First-principles data

With rev-vdW-DF2//r2SCAN+rVV10, we obtain for the reaction MoF6 → MoF5* + F* at a full inhibitor layer of butanethiol (bound by BuSH → C4H9S* + ½ H2; 5.9 per nm²) on Mo (110), bare (1.54 nm² cell) (remark: not checked against measurements; the inhibitors move aside, over an unknown barrier) a reaction energy before product desorption, relative to the separated reactants of -0.73 eV.

Calculations on MoO2Cl2 adsorbed on a full inhibitor layer of (dimethylamino)trimethylsilane (bound by SiMe3(NMe2) + H* → SiC3H9* + C2H7N; 2.8 per nm²), less one molecule per cell, on hydroxyl-covered wurtzite ZnO(0001) (bridging OH coverage 5.6 nm⁻²) (1.44 nm² cell, gas at 10 Pa) with transition-state theory on rev-vdW-DF2//r2SCAN+rVV10 (remark: not checked against measurements; the polar slab has an unscreened field; with estimated vibrations) yield a lg θeq for molecular adsorption at 400 °C, with no reactions considered of -0.3.

Calculations on the reaction MoCl5 → MoCl4* + Cl* at a full inhibitor layer of acetone (bound by acetone → C3H5O* + ½ H2; 4.7 per nm²), less one molecule per cell, on bare W(110) (1.48 nm² cell, gas at 10 Pa) with transition-state theory on rev-vdW-DF2//r2SCAN+rVV10 (remark: not checked against measurements; the inhibitors move aside, over an unknown barrier; the product can fall back, so it assumes a further step that takes 1 s; with estimated vibrations) yield a lg(r_net / s⁻¹) per site, competing pathways excluded, T = 250 °C of -3.2, a lg(r_net / s⁻¹) per site, competing pathways excluded, T = 400 °C of -2.3 and a lg(r_net / s⁻¹) per site, competing pathways excluded, T = 550 °C of -1.8.

With ωB97M-V//r2SCAN+rVV10, we obtain for MoF6 adsorbed on bare amorphous HfO₂ substrate (1.19 nm² cell) (remark: not checked against measurements; a lower, reacted state exists; includes a rearrangement of the surface; one patch of a glass that a learned potential made) a molecular E_ads, negative for exothermic adsorption of -3.12 eV.

With transition-state theory on rev-vdW-DF2//r2SCAN+rVV10, we obtain for (1,3-cyclohexadiene)(p-cymene)ruthenium adsorbed on hydroxylated monoclinic ZrO₂(-111) with 4.5 bridging OH nm⁻² (1.33 nm² cell) (remark: not checked against measurements) an Arrhenius activation energy for molecular desorption (250 °C) of 0.83 eV, a decadic logarithm of the molecular desorption rate constant in s⁻¹ at 150 °C of 8.8, a decadic logarithm of the molecular desorption rate constant in s⁻¹ at 250 °C of 10.7, a decadic logarithm of the molecular desorption rate constant in s⁻¹ at 350 °C of 12.0 and a decadic logarithm of the molecular desorption rate constant in s⁻¹ at 450 °C of 12.9.

With transition-state theory on HSE06-D3(BJ)//r2SCAN+rVV10, we obtain for the reaction Ru(EtCp)2 → C14H17Ru* + H* (by C-H scission; Ru(EtCp)2 = bis(ethylcyclopentadienyl)ruthenium) at a full inhibitor layer of pyridine (bound by pyridine → C5H4N* + H*; 2.0 per nm²) on amorphous MoO₃ with 4.1 OH/nm² (model of the native oxide on Mo) (1.46 nm² cell, gas at 10 Pa) (remark: not checked against measurements; a higher saddle may lie on the way; a structure isn't fully relaxed; from a constrained structure, not a true saddle; its electronic state is in doubt; one patch of a glass that a learned potential made; the product can fall back, so it assumes a further step that takes 1 s; with estimated vibrations) a lg(r_net / s⁻¹) per site, competing pathways excluded, T = 150 °C of -33.2, a lg(r_net / s⁻¹) per site, competing pathways excluded, T = 250 °C of -27.0 and a lg(r_net / s⁻¹) per site, competing pathways excluded, T = 350 °C of -22.8.

With transition-state theory on optB88-vdW//r2SCAN+rVV10, we obtain for the reaction Ru(C5H5)(CO)2* + H2 → RuH(C5H5)(CO)2* + H* (with that H on an atom that held the fragment, and then RuC7H6O2 leaves to the gas) on amorphous Ta₂O₅ (4.7 OH/nm²) after O-H* + RuCpEt(CO)2 → O-Ru(C₅H₅)(CO)₂* + C₂H₆ (1.27 nm² cell, gas at 10 Pa) (remark: not checked against measurements; an upper limit; one patch of a glass that a learned potential made; the slab has a lower form) a lg(r_net / s⁻¹) per site, competing pathways excluded, T = 150 °C of -11.2, a lg(r_net / s⁻¹) per site, competing pathways excluded, T = 250 °C of -8.4, a lg(r_net / s⁻¹) per site, competing pathways excluded, T = 350 °C of -6.4 and a lg(r_net / s⁻¹) per site, competing pathways excluded, T = 450 °C of -5.0.

Calculations on hydridodimethylaluminium adsorbed on a full inhibitor layer of aniline (bound by aniline → C6H6N* + ½ H2; 4.5 per nm²) on clean TiN (100) facet (1.78 nm² cell, gas at 10 Pa) with transition-state theory on r2SCAN+rVV10 (remark: not checked against measurements; with estimated vibrations) yield a lg θeq for molecular adsorption at 250 °C, with no reactions considered of -9.5.

Calculations on HfCl4 adsorbed on a full inhibitor layer of (dimethylamino)trimethylsilane (bound by SiMe3(NMe2) → SiC5H14N* + ½ H2; 1.9 per nm²), less one molecule per cell, on Cu (110), bare (1.08 nm² cell, gas at 10 Pa) with transition-state theory on rev-vdW-DF2//r2SCAN+rVV10 (remark: not checked against measurements; the inhibitors move aside, over an unknown barrier; with estimated vibrations) yield a lg θeq for molecular adsorption at 250 °C, with no reactions considered of 0.0.

With r2SCAN+rVV10, we obtain for bis(ethylcyclopentadienyl)ruthenium adsorbed on a full inhibitor layer of bis(dimethylamino)dimethylsilane (bound by SiMe2(NMe2)2 + H* → SiC4H12N* + C2H7N; 1.9 per nm²) on model ruthenium native oxide, disordered RuO₂ on Ru(0001), OH density 3.8 per nm² (1.57 nm² cell) (remark: one patch of a glass that a learned potential made) a shortest H–O distance between the molecule and the surface (H in the molecule, O in the surface) of 2.35 Å, a vertical position of the precursor's Ru atom relative to the topmost non-hydrogen atom of the unperturbed layer, positive above of 1.9 Å and a q_Bader of the adsorbed molecule of 0.06 e.

With transition-state theory on optB88-vdW//r2SCAN+rVV10, we obtain for the reaction Ru(EtCp)* + H2 → RuH(EtCp)* + H* (with that H on an atom that held the fragment) on methylated amorphous SiO2 (a model of SiOCH), with 2.8 Si-CH3 and 1.4 OH per nm², carrying the product of O-H* + Ru(EtCp)(NC4H4) → O-Ru(EtCp)* + pyrrole (1.45 nm² cell, gas at 10 Pa) (remark: not checked against measurements; one patch of a glass that a learned potential made; the product can fall back, so it assumes a further step that takes 1 s; the reference surface relaxed to a lower form; the slab may have a lower form) a lg(r_net / s⁻¹) per site, competing pathways excluded, T = 150 °C of -18.4, a lg(r_net / s⁻¹) per site, competing pathways excluded, T = 250 °C of -16.8, a lg(r_net / s⁻¹) per site, competing pathways excluded, T = 350 °C of -15.8 and a lg(r_net / s⁻¹) per site, competing pathways excluded, T = 450 °C of -15.0.

Calculations on the reaction NiCp2 → C10H9Ni* + H* (by C-H scission; NiCp2 = bis(cyclopentadienyl)nickel) at a full inhibitor layer of (dimethylamino)trimethylsilane (bound by SiMe3(NMe2) → SiC5H14N* + ½ H2; 1.9 per nm²), less one molecule per cell, on Ru (0001), bare (1.57 nm² cell) with rev-vdW-DF2//r2SCAN+rVV10 (remark: not checked against measurements; a higher saddle may lie on the way) yield an apparent barrier (transition state vs. separated reactants) of -2.34 eV, an Ea from the adsorbed state of 1.19 eV and an inhibitor-induced shift in transition-state energy (inhibited minus uninhibited surface, each at its best site) of 1.30 eV.